Compound & Space group & Functional & Remark & ΔH$_f$ [eV per atom] & experiment \\
\hline
Ni4Co2AuIn3 & Pm & MACE-MPA-0 (machine-learned potential) & - & 0.11 & - \\
HfTiCr6C4N4 & P-1 & r2SCAN & - & -0.39 & - \\
AlLa$_2$O$_6$Sc & R$\bar{3}$ & r2SCAN & - & -3.77 & - \\
ordered Cd$_{0.5}$Hg$_{0.5}$Se$_{0.5}$Te$_{0.5}$ & Pmc2$_1$ & MACE-MPA-0 (machine-learned potential) & - & -0.38 & - \\
HgO & P3$_2$21 & MACE-MPA-0 (machine-learned potential) & doubtful: it includes the strain energy of another functional's geometry & -0.38 & formation enthalpy -90.5 kJ/mol (yellow, hexagonal) \\
MoSe$_4$Sn & Pmmn & r2SCAN-L & doubtful: it includes the strain energy of another functional's geometry & -0.29 & - \\
NbSe$_3$TeZr & Pm & BEEF-vdW & - & -0.92 & - \\
MoPd$_3$Se$_8$ & R$\bar{3}$ & SevenNet-l3i5 (machine-learned potential) & - & -0.26 & - \\
Ir$_5$La$_2$Ni$_5$ & Pmmm & AM05 & - & -0.37 & - \\
β′-Mg$_9$Si$_5$ & - & rVV10 & doubtful: it includes the strain energy of another functional's geometry & -0.07 & - \\
As$_9$S$_5$Se & Cm & rev-vdW-DF2 & - & -0.08 & - \\
CrTi$_3$Zr$_2$ & P6$_3$/mmc & TM & doubtful: it includes the strain energy of another functional's geometry & 0.11 & - \\